Simulation summary

HSE06 + one-dimensional multiphonon theory gives Mn$_{\mathrm{Hf}}$ in monoclinic HfO$_2$ (total spin moment of 3 μB in the 0 charge state and 4 μB in the -1 charge state) (remark: the host also self-traps holes; other routes probably dominate; depends on where the coupling is taken; such values missed their lab check badly, and real capture can be far faster) a direct multiphonon capture cross-section at 300 K (hole capture at charge -1) of 3.4e-16 cm², a direct multiphonon capture cross-section at 150 K (hole capture at charge -1) of 3.5e-16 cm², a direct multiphonon capture cross-section at 450 K (hole capture at charge -1) of 4.3e-16 cm², a direct multiphonon capture coefficient at 300 K (hole capture at charge -1) of 2.3e-09 cm³/s and an activation energy of the capture cross-section near 300 K (hole capture at charge -1) of 0.01 eV. HSE06 + one-dimensional multiphonon theory predicts that Bi$_{\mathrm{Si}}$ in beta-Si$_3$N$_4$ (space group P6$_3$/m, No. 176) (total magnetic moment 1 μB for q = 0 and 0 μB for q = -1, metastable configuration at q = 0) (remark: it has rearranged away from the named sites; one charge is never the lowest (negative U); from an extrapolated curve; other routes probably dominate; near or past the s-wave limit, so it only shows fast capture; such values missed their lab check badly, and real capture can be far faster) has a direct multiphonon capture cross-section at 300 K (hole capture at charge -1) of 3.1e-15 cm², a direct multiphonon capture cross-section at 150 K (hole capture at charge -1) of 5.2e-15 cm², a direct multiphonon capture cross-section at 450 K (hole capture at charge -1) of 2.9e-15 cm², a direct multiphonon capture coefficient at 300 K (hole capture at charge -1) of 3.6e-08 cm³/s and an activation energy of the capture cross-section near 300 K (hole capture at charge -1) of -0.01 eV. HISS + one-dimensional multiphonon theory with HSE06 coupling gives Br$_{\mathrm{O}}$ in alpha-quartz SiO$_2$ (space group P3$_2$21, No. 154) (total spin moment of 1 μB in the 0 charge state and 0 μB in the -1 charge state) (remark: near or past the s-wave limit, so it only shows fast capture; such values missed their lab check badly, and real capture can be far faster) a direct multiphonon capture cross-section at 300 K (electron capture at charge 0) of 1.3e-13 cm². HISS + one-dimensional multiphonon theory with HSE06 coupling predicts that interstitial O in wurtzite GaN (space group P63mc) (net spin 1 μB at charge -1 and 0 μB at charge -2, in a metastable form at charge -2) (remark: one charge is never the lowest (negative U); depends on where the coupling is taken; such values missed their lab check badly, and real capture can be far faster) has a direct multiphonon capture cross-section at 300 K (electron capture at charge -1) of 1.3e-18 cm². HSE06 + one-dimensional multiphonon theory predicts that Re$_{\mathrm{Si}}$ in Si (total spin moment of 2 μB in the +1 charge state and 1 μB in the 0 charge state) (remark: other routes probably dominate; such values missed their lab check badly, and real capture can be far faster) has a direct multiphonon capture cross-section at 300 K (hole capture at charge 0) of 5.1e-21 cm², a direct multiphonon capture cross-section at 150 K (hole capture at charge 0) of 8.6e-21 cm², a direct multiphonon capture cross-section at 450 K (hole capture at charge 0) of 3.5e-21 cm², a direct multiphonon capture coefficient at 300 K (hole capture at charge 0) of 7.9e-14 cm³/s and an activation energy of the capture cross-section near 300 K (hole capture at charge 0) of -0.02 eV. DD-r2SCAN + one-dimensional multiphonon theory with HSE06 coupling predicts that Ni$_{\mathrm{i}}$ in 4H-SiC (space group P6$_3$mc, No. 186) (total spin moment of 1 μB in the +1 charge state and 0 μB in the 0 charge state) (remark: from an extrapolated curve; near or past the s-wave limit, so it only shows fast capture; such values missed their lab check badly, and real capture can be far faster) has a direct multiphonon capture cross-section at 300 K (hole capture at charge 0) of 1.3e-15 cm². DD-r2SCAN + one-dimensional multiphonon theory with HSE06 coupling predicts that the W$_{\mathrm{In}}$–H$_{\mathrm{i}}$ complex in monoclinic InGaZnO$_4$ (space group P2/m, No. 10) (cation-ordered structure, In site coordinated by 6 O, average distance 2.19 Å, total magnetic moment 1 μB for q = +3 and 2 μB for q = +2) (remark: the pair isn't bound at some charges; from an extrapolated curve; other routes probably dominate; such values missed their lab check badly, and real capture can be far faster) has a direct multiphonon capture cross-section at 300 K (electron capture at charge +3) of 4.5e-16 cm². DD-r2SCAN + one-dimensional multiphonon theory with HSE06 coupling gives V$_{\mathrm{Ga}}$ in GaAs (total spin moment of 3 μB in the 0 charge state and 2 μB in the -1 charge state) (remark: the spin is unsure; the carrier changes its orbital on the way; from an extrapolated curve; other routes probably dominate; such values missed their lab check badly, and real capture can be far faster) a direct multiphonon capture cross-section at 300 K (electron capture at charge 0) of 3.1e-24 cm².